Computed values

- zinc-blende Ge₀.₅Si₀.₅ in F-43m, lithium in an interstitial position (Liᵢ), ordered model, q = +1, n_def = 1×10²⁰ cm⁻³, without phonon-carrier scattering: r2SCAN + T-matrix and Boltzmann transport (remark: this method missed its lab check on dopants that give free carriers; the real, disordered material conducts heat much less well) average inverse phonon lifetime due to defects at 0.5 THz 0.00078 ns⁻¹, average inverse phonon lifetime due to defects at 1 THz 0.014 ns⁻¹, average inverse phonon lifetime due to defects at 1.5 THz 0.087 ns⁻¹, average inverse phonon lifetime due to defects at 2 THz 0.40 ns⁻¹, average inverse phonon lifetime due to defects at 3 THz 10 ns⁻¹, average inverse phonon lifetime due to defects at 4 THz 23 ns⁻¹
- 4H-SiC in P6₃mc, sodium substitutional on carbon (Na_C), polytype 4H, h site, charge q = +3, relaxed off-site into a configuration resembling Na_i–V_C, free-carrier scattering omitted, defect density 1e20/cm³: HSE06 (partly with r2SCAN force constants) + T-matrix and Boltzmann transport (remark: the same calculation in r2SCAN missed its lab check on dopants that give free carriers; the defect's scattering is probably a little low; from a small supercell, whose images affect the defect strongly) average inverse phonon lifetime due to defects at 2 THz 4.5 ns⁻¹, average inverse phonon lifetime due to defects at 3 THz 420 ns⁻¹, average inverse phonon lifetime due to defects at 4 THz 190 ns⁻¹, average inverse phonon lifetime due to defects at 6 THz 53 ns⁻¹, average inverse phonon lifetime due to defects at 8 THz 170 ns⁻¹, average inverse phonon lifetime due to defects at 12 THz 170 ns⁻¹
- cubic diamond (C), zinc at a substitutional site (Zn_C), defect charge +1, spin moment 3 μB, concentration 1·10²⁰ cm⁻³, neglecting scattering by free electrons and holes: r2SCAN + T-matrix and Boltzmann transport (remark: this method missed its lab check on dopants that give free carriers; leaves out scattering by the defect's spin or reorientation) average inverse phonon lifetime due to defects at 4 THz 2.2 ns⁻¹, average inverse phonon lifetime due to defects at 6 THz 95 ns⁻¹, average inverse phonon lifetime due to defects at 8 THz 250 ns⁻¹, average inverse phonon lifetime due to defects at 12 THz 52 ns⁻¹, average inverse phonon lifetime due to defects at 16 THz 92 ns⁻¹, average inverse phonon lifetime due to defects at 24 THz 100 ns⁻¹
- m-HfO₂, carbon substitutional on oxygen (C_O), O site with CN = 3, q = -2, defect conc. 1E20/cm3, excl. free-carrier scattering: r2SCAN + T-matrix and Boltzmann transport (remark: this method missed its lab check on dopants that give free carriers; the defect's scattering is probably a little low; the host's anharmonic force constants fit less well than usual) average inverse phonon lifetime due to defects at 1.5 THz 3.0 ns⁻¹, average inverse phonon lifetime due to defects at 2 THz 14 ns⁻¹, average inverse phonon lifetime due to defects at 3 THz 63 ns⁻¹, average inverse phonon lifetime due to defects at 4 THz 53 ns⁻¹, average inverse phonon lifetime due to defects at 6 THz 64 ns⁻¹, average inverse phonon lifetime due to defects at 8 THz 93 ns⁻¹
- beta-Ga2O3 in C2/m, P on O's site, threefold (two tetrahedral Ga neighbors) O site, charge -1, P relaxed off the site, no free-carrier scattering, 1e20 defects/cm³: PBEsol (partly with r2SCAN force constants) + T-matrix and Boltzmann transport (remark: the same calculation in r2SCAN missed its lab check on dopants that give free carriers; the defect's scattering is probably a little low) average inverse phonon lifetime due to defects at 1.5 THz 9.7 ns⁻¹, average inverse phonon lifetime due to defects at 2 THz 68 ns⁻¹, average inverse phonon lifetime due to defects at 3 THz 100 ns⁻¹, average inverse phonon lifetime due to defects at 4 THz 100 ns⁻¹, average inverse phonon lifetime due to defects at 6 THz 96 ns⁻¹
- zinc-blende InP in F-43m, N on P's site, neutral, 1e20 defects/cm³: HSE06 (partly with r2SCAN force constants) + T-matrix and Boltzmann transport (remark: the same calculation in r2SCAN missed its lab check) average inverse phonon lifetime due to defects at 0.5 THz 0.0060 ns⁻¹, average inverse phonon lifetime due to defects at 1 THz 0.19 ns⁻¹, average inverse phonon lifetime due to defects at 1.5 THz 2.7 ns⁻¹, average inverse phonon lifetime due to defects at 2 THz 21 ns⁻¹, average inverse phonon lifetime due to defects at 3 THz 81 ns⁻¹
- Si-I, copper in an interstitial position (Cuᵢ), 1×10²⁰ cm⁻³ of defects in the +1 charge state, neglecting phonon-carrier scattering: HSE06 (partly with r2SCAN force constants) + T-matrix and Boltzmann transport (remark: the same calculation in r2SCAN missed its lab check on dopants that give free carriers) average inverse phonon lifetime due to defects at 1 THz 0.26 ns⁻¹, average inverse phonon lifetime due to defects at 1.5 THz 4.0 ns⁻¹, average inverse phonon lifetime due to defects at 2 THz 390 ns⁻¹, average inverse phonon lifetime due to defects at 3 THz 24 ns⁻¹, average inverse phonon lifetime due to defects at 4 THz 58 ns⁻¹, average inverse phonon lifetime due to defects at 6 THz 77 ns⁻¹
- MgO in Fm-3m, P on O's site, charge -1, no free-carrier scattering, 1e20 defects/cm³: PBEsol (partly with r2SCAN force constants) + T-matrix and Boltzmann transport (remark: the same calculation in r2SCAN missed its lab check on dopants that give free carriers; the defect's scattering is probably a little low) average inverse phonon lifetime due to defects at 2 THz 0.36 ns⁻¹, average inverse phonon lifetime due to defects at 3 THz 2.5 ns⁻¹, average inverse phonon lifetime due to defects at 4 THz 13 ns⁻¹, average inverse phonon lifetime due to defects at 6 THz 330 ns⁻¹, average inverse phonon lifetime due to defects at 8 THz 170 ns⁻¹, average inverse phonon lifetime due to defects at 12 THz 260 ns⁻¹